Computed values

## CoAl5 (space group P4/mmm)
HSE06 results
mean density of states in a window of roughly ±0.2 eV centred on EF: 0.274 states/eV per atom

## Sc3CoGa3Ge2 (space group P-62m), uniaxially strained by -0.75% along [1-100]
r2SCAN+rVV10 results
mean density of states in a window of roughly ±0.2 eV centred on EF: 0.276 states/eV per atom
strain energy per atom: 0.487 meV/atom
uniaxial stress (tension positive): -1.290 GPa

## ScTi2In3 (space group Cmmm), keeping the ScZr2In3 lattice
MGGAC results
mean density of states in a window of roughly ±0.2 eV centred on EF: 0.949 states/eV per atom

## MgLuPd4In2 (space group R-3m)
PBEsol+SOC results
mean density of states in a window of roughly ±0.2 eV centred on EF: 0.372 states/eV per atom

## MoOs3 (space group Pmmn), biaxially strained by +0.75% in the (100) plane
OFR2 results
mean density of states in a window of roughly ±0.2 eV centred on EF: 0.786 states/eV per atom

## BaAuAgGe2 (space group I-4m2)
HSE06 results
mean density of states in a window of roughly ±0.2 eV centred on EF: 0.299 states/eV per atom

## Hf2Si3N5 (space group I4/mmm)
vdW-DF results
mean density of states in a window of roughly ±0.2 eV centred on EF: 0.194 states/eV per atom

## MgAu2Ga (space group Fm-3m), (001) biaxial strain, ε∥ = +2.4%, ε⊥ = 0
r2SCAN results
mean density of states in a window of roughly ±0.2 eV centred on EF: 0.284 states/eV per atom
mean Fermi velocity ⟨vF⟩: 11.20 10⁵ m/s
average in-plane stress (tensile positive): 3.987 GPa

## Pt2Ge3Se5 (space group R-3m)
optB88-vdW results
remark: doubtful
mean density of states in a window of roughly ±0.2 eV centred on EF: 0.455 states/eV per atom

## AgCu7 (space group R-3m)
mBEEF results
mean density of states in a window of roughly ±0.2 eV centred on EF: 0.283 states/eV per atom

## ScNi6Zn (space group P-6m2)
rev-vdW-DF2 results
mean density of states in a window of roughly ±0.2 eV centred on EF: 1.012 states/eV per atom
spin polarisation near the Fermi level: -49.66 %
maximum local spin moment: 0.256 μB

## L12 Pt3Ag (space group Pm-3m), -1% uniaxial strain along [110]
r2SCAN results
remark: doubtful
mean density of states in a window of roughly ±0.2 eV centred on EF: 0.885 states/eV per atom

## VCrB2 (space group Amm2), biaxially strained by +1.5% in the (001) plane
r2SCAN results
mean density of states in a window of roughly ±0.2 eV centred on EF: 0.537 states/eV per atom
mean Fermi velocity ⟨vF⟩: 3.563 10⁵ m/s
strain energy per atom: 7.781 meV/atom
average in-plane stress (tensile positive): 9.626 GPa

## AlB4Sb3As2 (space group R3m)
LDA results
mean density of states in a window of roughly ±0.2 eV centred on EF: 0.186 states/eV per atom

## Nb4Mo3Ni2 (space group P-3m1), under uniaxial strain of -2.25% in the [1-100] direction, other dimensions fixed
HISS results
mean density of states in a window of roughly ±0.2 eV centred on EF: 0.569 states/eV per atom
strain energy per atom: 9.046 meV/atom
uniaxial stress (tension positive): -8.506 GPa

## CaPt3Si2 (space group P6/mmm), keeping the CaNi3Si2 lattice
r2SCAN results
mean density of states in a window of roughly ±0.2 eV centred on EF: 0.309 states/eV per atom
G_Hill: 156.2 GPa
Hill Young's modulus EH: 416.3 GPa
C11: 576.1 GPa
C12: 277.6 GPa
C13: 327.1 GPa

## BaPtCdGa2 (space group I-4m2), keeping the BaPtZnGa2 lattice
r2SCAN results
mean density of states in a window of roughly ±0.2 eV centred on EF: 0.625 states/eV per atom

## Si2CSn (space group Pmm2)
rev-vdW-DF2 results
remark: doubtful: the average over energy may be far from the value at the Fermi level itself, and can even change the other way
mean density of states in a window of roughly ±0.2 eV centred on EF: 0.424 states/eV per atom

## MnAu5 (space group Cmmm)
BEEF-vdW results
mean density of states in a window of roughly ±0.2 eV centred on EF: 0.375 states/eV per atom
spin polarisation near the Fermi level: -25.46 %
maximum local spin moment: 4.049 μB

## Mo3Co2NiSi3 (space group P3m1), uniaxially strained by -2% along [1-100]
r2SCAN+rVV10 results
mean density of states in a window of roughly ±0.2 eV centred on EF: 0.517 states/eV per atom
strain energy per atom: 1.862 meV/atom
uniaxial stress (tension positive): -2.339 GPa

## Co3Cu7 (space group Cm)
r2SCAN results
mean density of states in a window of roughly ±0.2 eV centred on EF: 0.545 states/eV per atom
spin polarisation near the Fermi level: -51.33 %
maximum local spin moment: 1.853 μB

## Ni4Au2Ag3 (space group C2/m), on the lattice of Pd4Au2Ag3
r2SCAN results
remark: doubtful
mean density of states in a window of roughly ±0.2 eV centred on EF: 0.766 states/eV per atom

## PdCoSn (space group P4/nmm)
PBEsol results
mean density of states in a window of roughly ±0.2 eV centred on EF: 1.192 states/eV per atom
spin polarisation near the Fermi level: -71.41 %
maximum local spin moment: 0.907 μB

## La2Fe2CoPtB4 (space group C222)
r2SCAN results
mean density of states in a window of roughly ±0.2 eV centred on EF: 0.457 states/eV per atom

## Ba2IrPtIn4 (space group Amm2), uniaxially strained by +2% along [010]
optPBE-vdW results
mean density of states in a window of roughly ±0.2 eV centred on EF: 0.418 states/eV per atom

## InSb (space group P-6m2), keeping the InBi lattice
TPSS results
mean density of states in a window of roughly ±0.2 eV centred on EF: 0.565 states/eV per atom
mean Fermi velocity ⟨vF⟩: 9.316 10⁵ m/s

## Mn2NiMoO6 (space group R3), at p = 4 GPa
SOGGA11 results
mean density of states in a window of roughly ±0.2 eV centred on EF: 0.534 states/eV per atom
spin polarisation near the Fermi level: -47.73 %
maximum local spin moment: 3.940 μB

## CsCl-type CoSi (space group Pm-3m), uniaxially strained by +0.8% along [001]
rSCAN results
remark: doubtful: the average over energy may be far from the value at the Fermi level itself, and can even change the other way
mean density of states in a window of roughly ±0.2 eV centred on EF: 0.520 states/eV per atom

## V2TiTa2C5 (space group R3m)
PBEsol results
remark: doubtful
mean density of states in a window of roughly ±0.2 eV centred on EF: 0.337 states/eV per atom

## ordered Sr0.5Ca0.5PdSn2Si (space group C2), keeping the SrCaPd2Ga4Si2 lattice
r2SCAN+SOC results
mean density of states in a window of roughly ±0.2 eV centred on EF: 0.353 states/eV per atom

## PdNi2InSb (space group P3m1)
BEEF-vdW results
mean density of states in a window of roughly ±0.2 eV centred on EF: 0.599 states/eV per atom

## Pt4NiAl2Ge3 (space group Amm2)
PBEsol results
mean density of states in a window of roughly ±0.2 eV centred on EF: 0.395 states/eV per atom